Calculated properties

Calculations on an O atom (bonded to 1 In and 2 Ga at 1.86 to 2.09 Å) in InGaZnO4 (amorphous, quench rate = 270 K/ps) (defect-free quenched configuration #3) with HSE06 on r2SCAN geometries (remark: such values missed their lab check; a learned potential made the glass) yield a ¹⁷O QCC (C_Q) of 5.84 MHz.
Calculations on an O atom (bonded to 1 In, 1 Ga and 2 Zn at 1.91 to 2.43 Å) in amorphous 1:1:2 indium-gallium-zinc oxide (defect-free quenched configuration #3) with DFT-r2SCAN (remark: such values missed their lab check; a learned potential made the glass) yield a ¹⁷O QCC (C_Q) of 3.58 MHz and an electric field gradient asymmetry parameter of 0.21.
With LAK on r2SCAN geometries, we obtain for an O atom (bonded to 1 Ga and 2 Zn at 1.80 to 1.93 Å) in amorphous 1:3:6 indium-gallium-zinc oxide (defect-free quenched configuration #4) (remark: such values missed their lab check; a learned potential made the glass) a ¹⁷O QCC (C_Q) of 4.68 MHz.